Relaxed structures from a DFT study of interstitial O in amorphous Ga-Zn oxide (Ga:Zn = 2:1)

They can include metastable forms and reference structures, such as a clean host or a free molecule. Learned potentials proposed many of the starting structures, and made any amorphous part.

A periodic cell (Ga48O97Zn24, charge -2), relaxed in r2SCAN:
169
Lattice="12.8389 0 0 0 12.8389 0 0 0 12.8389" pbc="T T T"
O 6.515 1.991 0.021
O 1.371 4.019 0.082
Zn 9.306 7.813 0.068
Zn 4.493 8.28 0.151
O 11.221 10.708 0.183
Ga 12.382 4.006 0.304
O 11.791 2.214 0.448
O 5.882 9.675 0.362
O 0.637 12.569 0.44
O 5.178 12.352 0.55
O 4.855 6.417 0.627
O 6.914 4.642 0.848
Ga 10.049 1.463 0.903
Zn 3.481 11.24 0.914
Zn 2.7 2.892 1.023
O 9.394 12.543 0.998
O 7.732 7.674 1.247
O 3.275 9.258 1.349
Ga 7.226 2.879 1.393
Ga 12.776 1.011 1.526
Ga 11.935 6.69 1.475
O 10.737 8.067 1.472
Ga 1.5 8.858 1.712
O 9.007 2.728 1.779
O 11.669 4.872 1.814
Ga 6.931 9.235 1.801
Ga 11.273 9.818 1.781
Ga 7.349 6.047 2.009
O 1.28 2.045 2.201
O 3.916 3.879 2.224
Ga 4.409 5.688 2.224
O 0.789 7.133 2.16
O 0.198 10.128 2.308
O 7.394 10.985 2.31
O 11.243 0.843 2.54
Zn 5.765 12.053 2.525
Ga 8.99 11.832 2.65
Zn 10.098 4.097 2.703
O 8.954 5.675 2.823
O 3.856 11.614 2.882
O 6.336 2.243 2.972
O 10.197 10.54 3.08
O 5.985 5.809 3.207
O 5.824 8.851 3.212
O 3.341 6.574 3.386
Zn 4.037 9.585 3.446
Ga 1.589 6.146 3.528
Ga 4.766 3.027 3.642
O 2.138 9.264 3.787
O 8.796 0.407 3.867
Ga 1.71 2.587 3.859
O 3.398 1.744 4.011
Ga 0.842 10.594 4.006
Ga 10.471 1.317 4.144
O 1.34 4.406 4.087
Ga 3.202 12.711 4.233
O 10.199 3.095 4.347
Ga 9.177 6.791 4.261
O 8.432 8.467 4.292
O 1.359 12.361 4.263
Ga 7.181 1.218 4.38
O 10.899 7.445 4.392
O 5.957 12.681 4.445
Zn 10.206 9.473 4.747
Zn 5.089 6.066 4.938
Ga 6.712 8.977 4.868
O 4.888 4.074 5.123
O 0.914 6.797 5.113
O 12.271 10.19 5.066
O 0.789 2.358 5.43
Zn 2.345 8.14 5.417
O 4.806 9.746 5.437
O 11.284 0.527 5.556
Zn 8.858 3.662 5.613
Ga 12.013 6.767 5.627
O 7.323 2.431 5.704
O 8.74 5.642 5.662
Zn 0.352 0.49 5.753
Ga 0.654 4.163 5.884
O 6.38 7.364 5.948
O 7.195 10.495 5.887
Ga 5.545 11.483 5.948
O 3.738 12.246 5.931
O 11.834 5.009 6.221
O 3.733 6.95 6.157
O 10.207 10.244 6.573
Zn 5.727 3.277 6.653
O 1.633 9.362 6.654
Ga 12.604 9.559 6.723
Zn 10.783 11.988 6.659
Ga 7.798 6.609 6.933
Zn 4.865 8.404 6.893
O 11.888 7.858 7.122
O 1.808 4.545 7.248
Zn 8.427 9.959 7.253
O 1.167 0.022 7.402
O 9.559 3.357 7.439
O 8.864 8.03 7.361
Ga 3.338 5.806 7.546
Ga 3.023 12.721 7.567
Ga 10.851 4.567 7.848
O 5.631 12.145 7.792
O 4.357 4.299 7.904
O 3.72 1.487 8.081
Ga 10.44 7.763 8.266
O 6.486 2.844 8.414
Zn 2.849 3.122 8.434
O 7.427 5.576 8.37
O 12.779 10.293 8.389
O 5.52 9.178 8.488
Zn 1.815 9.513 8.483
O 11.316 12.349 8.515
Ga 8.3 2.843 8.695
O 12.384 4.081 8.701
O 2.141 6.685 8.673
Zn 5.497 1.15 8.841
O 10.229 6.022 8.871
O 4.675 6.68 8.917
Ga 0.835 5.401 9.044
Ga 6.116 10.859 8.992
O 2.645 11.496 8.998
O 7.927 10.531 9.085
Ga 0.697 12.266 9.12
Zn 5.761 4.771 9.153
O 8.488 1.115 9.361
O 10.412 9.086 9.585
Ga 11.394 10.699 9.642
Ga 10.166 0.44 9.658
Ga 5.917 7.817 9.747
Zn 0.132 2.544 9.776
O 11.133 1.954 9.955
O 1.821 3.985 9.96
O 12.658 6.676 10.009
O 7.708 7.769 10.04
O 1.121 0.955 10.124
O 8.833 3.951 10.129
Ga 8.31 5.842 10.118
Ga 3.284 7.332 10.125
O 2.497 9.049 10.145
Ga 8.662 9.334 10.287
Ga 3.346 10.658 10.55
O 5.197 10.878 10.625
O 5.663 0.829 10.695
O 0.064 11.227 10.653
O 10.166 11.736 10.688
O 6.535 5.448 10.827
Ga 11.269 6.031 11.04
Ga 10.127 3.02 11.059
O 4.745 8.012 11.128
Zn 7.586 1.003 11.302
O 11.419 4.224 11.546
O 2.389 6.474 11.501
O 9.538 6.467 11.487
Ga 2.501 4.643 11.586
Zn 0.777 7.604 11.613
Zn 1.865 0.445 11.825
O 7.713 11.934 11.81
O 4.192 4.054 11.9
O 9.31 1.736 12.04
O 2.642 11.433 12.029
O 8.888 9.545 12.089
Ga 6.141 11.204 12.236
Ga 4.959 1.177 12.35
Ga 5.614 5.101 12.351
Ga 9.457 11.344 12.357
Ga 0.187 10.923 12.475
O 12.315 6.45 12.556
O 3.223 1.477 12.715
O 0.786 9.158 12.782

A periodic cell (Ga48O97Zn24, charge -2), relaxed in HSE06:
169
Lattice="12.8389 0 0 0 12.8389 0 0 0 12.8389" pbc="T T T"
O 6.508 1.981 0.041
O 1.362 4.021 0.076
Zn 9.301 7.82 0.072
Zn 4.498 8.274 0.156
O 11.221 10.699 0.182
Ga 12.376 4.005 0.305
O 11.788 2.217 0.449
O 5.89 9.67 0.361
O 0.624 12.565 0.427
O 5.18 12.34 0.546
O 4.853 6.41 0.633
Ga 10.047 1.465 0.901
O 6.903 4.64 0.861
Zn 3.49 11.23 0.911
Zn 2.699 2.89 1.011
O 9.412 12.539 0.991
O 7.733 7.677 1.263
O 3.27 9.261 1.348
Ga 7.222 2.877 1.399
Ga 12.775 1.011 1.514
Ga 11.94 6.691 1.47
O 10.747 8.067 1.468
Ga 1.501 8.86 1.709
O 9.004 2.729 1.771
O 11.665 4.878 1.805
Ga 6.929 9.24 1.805
Ga 11.279 9.816 1.778
Ga 7.344 6.048 2.013
O 1.281 2.034 2.196
O 3.919 3.871 2.226
Ga 4.408 5.678 2.225
O 0.79 7.133 2.155
O 0.201 10.12 2.31
O 7.404 10.988 2.297
O 11.247 0.851 2.531
Zn 5.771 12.049 2.532
Ga 8.998 11.832 2.638
Zn 10.09 4.101 2.699
O 8.938 5.674 2.838
O 3.863 11.622 2.891
O 6.339 2.241 2.979
O 10.196 10.535 3.066
O 5.977 5.827 3.203
O 5.831 8.878 3.222
O 3.332 6.551 3.382
Ga 1.583 6.14 3.519
Zn 4.036 9.603 3.464
Ga 4.765 3.018 3.639
Ga 1.71 2.588 3.846
O 2.139 9.258 3.789
O 8.801 0.406 3.853
O 3.393 1.742 4.006
Ga 0.843 10.581 4.008
Ga 10.475 1.313 4.136
O 1.331 4.402 4.075
Ga 3.201 12.71 4.24
O 10.198 3.087 4.338
Ga 9.172 6.788 4.272
O 8.434 8.462 4.308
O 1.367 12.341 4.273
Ga 7.192 1.215 4.38
O 10.892 7.428 4.402
O 5.975 12.679 4.454
Zn 10.211 9.475 4.742
Zn 5.084 6.061 4.938
Ga 6.718 8.979 4.873
O 4.905 4.065 5.113
O 0.905 6.785 5.1
O 12.274 10.169 5.059
O 0.795 2.361 5.415
Zn 2.328 8.127 5.423
O 4.804 9.759 5.445
O 11.287 0.516 5.539
Zn 8.876 3.658 5.621
Ga 12.013 6.759 5.629
Zn 0.356 0.497 5.744
O 7.338 2.426 5.699
O 8.73 5.643 5.669
Ga 0.663 4.161 5.876
O 6.384 7.367 5.949
O 7.187 10.486 5.897
O 3.746 12.267 5.938
Ga 5.548 11.487 5.954
O 11.846 5.005 6.224
O 3.733 6.949 6.163
Zn 5.743 3.272 6.646
O 10.205 10.265 6.561
O 1.618 9.345 6.659
Ga 12.597 9.551 6.718
Zn 10.776 12.01 6.682
Ga 7.801 6.616 6.939
Zn 4.874 8.407 6.886
O 11.877 7.859 7.112
O 1.822 4.535 7.231
Zn 8.437 9.961 7.251
O 1.162 0.03 7.404
O 8.864 8.03 7.376
O 9.568 3.363 7.451
Ga 3.336 5.803 7.545
Ga 3.013 12.732 7.568
O 5.647 12.141 7.793
O 4.367 4.307 7.896
Ga 10.865 4.568 7.852
O 3.718 1.481 8.101
Ga 10.442 7.759 8.267
O 6.496 2.844 8.409
Zn 2.86 3.132 8.418
O 7.43 5.594 8.38
O 12.759 10.312 8.369
O 5.514 9.176 8.491
Zn 1.799 9.561 8.483
O 11.317 12.368 8.529
Ga 8.306 2.846 8.7
O 12.397 4.082 8.696
O 2.14 6.666 8.674
Zn 5.5 1.149 8.848
O 10.245 6.021 8.861
O 4.67 6.68 8.927
Ga 6.119 10.852 8.988
O 2.64 11.503 8.994
Zn 5.767 4.78 9.146
Ga 0.838 5.398 9.061
O 7.924 10.519 9.088
Ga 0.682 12.279 9.118
O 8.501 1.126 9.367
O 10.411 9.092 9.575
Ga 11.388 10.705 9.637
Ga 10.171 0.452 9.676
Zn 0.128 2.547 9.785
Ga 5.902 7.825 9.752
O 11.129 1.967 9.968
O 1.825 3.985 9.962
O 12.654 6.666 10.015
O 1.107 0.951 10.128
O 8.83 3.958 10.13
Ga 8.292 5.844 10.132
Ga 3.277 7.337 10.118
O 7.688 7.77 10.055
O 2.511 9.056 10.122
Ga 8.662 9.321 10.28
Ga 3.351 10.66 10.542
O 5.201 10.881 10.619
O 0.062 11.216 10.641
O 5.669 0.834 10.703
O 10.173 11.743 10.69
O 6.529 5.434 10.838
Ga 11.262 6.03 11.04
Ga 10.117 3.029 11.064
O 4.733 8.017 11.127
Zn 7.587 0.997 11.313
O 2.384 6.474 11.488
O 9.535 6.477 11.474
O 11.402 4.231 11.559
Ga 2.494 4.647 11.585
Zn 0.772 7.598 11.621
Zn 1.872 0.435 11.822
O 7.714 11.928 11.822
O 4.178 4.065 11.919
O 9.309 1.745 12.043
O 2.655 11.43 12.02
O 8.898 9.545 12.075
Ga 6.141 11.198 12.232
Ga 4.964 1.163 12.355
Ga 5.607 5.097 12.358
Ga 9.46 11.34 12.351
Ga 0.176 10.921 12.464
O 12.303 6.455 12.552
O 3.231 1.474 12.707
O 0.788 9.165 12.781

A periodic cell (Ga48O96Zn24), relaxed in r2SCAN:
168
Lattice="12.8389 0 0 0 12.8389 0 0 0 12.8389" pbc="T T T"
O 6.563 2.017 0
O 1.431 3.98 0.074
Zn 9.286 7.82 0.064
Zn 4.536 8.26 0.226
O 11.271 10.751 0.168
Ga 12.436 3.979 0.271
O 11.839 2.192 0.432
O 5.852 9.706 0.546
O 0.714 12.556 0.458
O 5.236 12.386 0.608
O 4.833 6.382 0.65
Ga 10.082 1.444 0.905
O 6.931 4.647 0.852
Zn 3.488 11.366 0.919
O 9.383 12.534 1.012
Zn 2.703 2.866 1.076
O 7.699 7.695 1.275
O 3.204 9.264 1.312
Ga 7.271 2.881 1.383
Ga 11.956 6.653 1.426
O 10.767 8.038 1.424
Ga 12.815 1.001 1.52
Ga 1.431 8.818 1.579
Ga 11.303 9.791 1.717
O 9.04 2.708 1.793
O 11.712 4.845 1.78
Ga 7.378 6.038 2.01
Ga 6.948 9.23 1.959
O 0.803 7.115 2.142
O 1.317 2.004 2.244
O 3.947 3.837 2.256
Ga 4.428 5.646 2.252
O 0.217 10.041 2.351
O 11.278 0.815 2.511
O 7.426 10.968 2.456
Zn 5.822 12.071 2.575
Zn 10.153 4.072 2.673
Ga 9.051 11.829 2.68
O 9 5.65 2.782
O 3.916 11.614 2.895
O 6.371 2.221 2.963
O 10.246 10.503 3.016
O 6.011 5.858 3.223
Zn 3.927 9.531 3.152
O 3.347 6.543 3.41
O 5.71 8.93 3.379
Ga 1.587 6.117 3.517
Ga 4.782 2.949 3.657
O 8.88 0.434 3.867
Ga 1.726 2.545 3.907
O 2.213 9.319 3.938
Ga 0.823 10.558 4.044
Ga 10.57 1.328 4.131
O 3.419 1.674 4.078
O 1.336 4.38 4.096
O 8.374 8.38 4.123
Ga 9.231 6.744 4.221
O 10.291 3.106 4.338
O 1.376 12.311 4.334
Ga 3.196 12.64 4.264
Ga 7.312 1.303 4.36
O 10.9 7.496 4.41
O 6.107 12.741 4.529
Zn 10.23 9.445 4.664
Zn 5.096 5.973 4.945
Ga 6.77 8.741 4.877
O 4.893 4.016 5.13
O 0.929 6.817 5.096
O 12.261 10.217 5.19
Zn 2.42 8.072 5.42
O 11.345 0.511 5.536
O 0.793 2.328 5.467
Zn 8.957 3.645 5.616
O 8.819 5.628 5.642
Ga 12.034 6.808 5.637
O 7.381 2.478 5.718
Zn 0.366 0.457 5.858
Ga 0.611 4.133 5.873
O 3.832 12.034 5.932
O 6.425 7.25 6.01
O 9.484 10.585 5.998
O 6.492 10.107 6.078
Ga 5.702 11.776 6.059
O 11.841 5.052 6.233
O 3.814 6.928 6.187
Zn 10.572 11.964 6.489
Zn 5.752 3.27 6.669
O 1.819 9.3 6.726
Ga 12.835 9.549 6.762
Ga 7.937 6.551 6.964
O 11.912 7.946 7.103
O 1.781 4.516 7.226
Zn 8.247 9.918 7.227
Zn 5.076 7.969 7.301
O 8.937 8.059 7.276
O 1.294 12.811 7.441
O 9.59 3.37 7.458
Ga 3.249 5.699 7.457
Ga 3.148 12.679 7.57
O 4.358 4.314 7.926
Ga 10.886 4.573 7.864
O 5.748 12.23 7.879
O 3.827 1.48 7.984
Ga 10.482 7.782 8.27
O 11.033 12.205 8.337
O 6.502 2.918 8.441
O 7.5 5.568 8.398
O 0.062 10.349 8.396
Zn 2.909 3.061 8.492
Zn 1.927 9.464 8.551
Ga 8.319 2.889 8.712
O 12.41 4.049 8.7
O 2.224 6.635 8.684
O 5.527 9.185 8.651
O 10.248 6.047 8.849
Zn 5.56 1.23 8.906
O 4.814 6.729 8.945
O 2.804 11.461 9.041
Ga 0.875 5.358 9.059
O 7.953 10.554 9.05
Ga 6.141 10.877 9.079
Zn 5.792 4.817 9.159
Ga 0.959 12.213 9.19
O 8.432 1.15 9.373
O 10.47 9.148 9.521
Ga 10.087 0.391 9.556
Ga 11.428 10.778 9.562
Zn 0.126 2.478 9.745
O 11.132 1.865 9.888
O 1.865 3.943 9.947
Ga 6.036 7.792 9.947
O 12.684 6.654 9.97
O 7.84 7.811 10.018
O 1.255 0.977 10.113
Ga 8.391 5.849 10.139
Ga 3.362 7.291 10.139
O 8.883 3.957 10.158
O 2.539 9.003 10.224
Ga 8.749 9.411 10.274
Ga 3.441 10.588 10.629
O 0.081 11.318 10.622
O 5.666 0.802 10.722
O 5.269 10.856 10.73
O 10.186 11.742 10.677
O 6.569 5.598 10.841
Ga 10.184 2.96 11.033
Ga 11.322 5.995 11.046
O 4.769 8.012 11.211
Zn 7.614 0.997 11.322
O 11.487 4.173 11.496
O 2.429 6.428 11.478
O 9.602 6.451 11.514
Zn 0.823 7.579 11.545
Ga 2.559 4.596 11.575
Zn 1.92 0.476 11.848
O 4.281 4.046 11.801
O 7.738 11.916 11.815
O 9.349 1.721 12.048
O 2.659 11.421 12.034
O 8.93 9.56 12.086
Ga 5.647 5.114 12.347
Ga 6.198 11.189 12.346
Ga 5.004 1.197 12.374
Ga 0.215 10.961 12.429
Ga 9.5 11.367 12.357
O 12.406 6.396 12.528
O 0.738 9.157 12.704
O 3.272 1.462 12.778
